Simulation summary

At the GGA-PBEsol level, PbSi3CGe3 (space group Pmm2) (biaxially strained by +2.4% in the (100) plane) shows a mean atomic volume of 21.0 Å³ per atom.
At the MACE-MPA-0 (machine-learned potential) level, Mg4GeSe5 (space group I4/m) shows a mean atomic volume of 21.4 Å³ per atom.
At the MACE-MPA-0 (machine-learned potential) level, Ir2RhAl3 (space group Cmmm) (+1% biaxial strain in the (001) plane) shows a mean atomic volume of 13.7 Å³ per atom.
According to HSE, Pb4Se3Te (space group R-3m) has a mean atomic volume of 30.6 Å³ per atom.
At the r²SCAN level, CdHg2ZnTe2S2 (space group Amm2) shows a mean atomic volume of 28.6 Å³ per atom.
According to PET-MAD-S 1.6+D3(BJ) (machine-learned potential), InGa4SbP4 (space group Cm) has a mean atomic volume of 22.5 Å³ per atom.
At the r²SCAN level, La3As2Se (space group C2/m) shows a mean atomic volume of 29.3 Å³ per atom.
At the BLYP level, HfPtPdZn (space group I-4m2) shows a mean atomic volume of 17.2 Å³ per atom.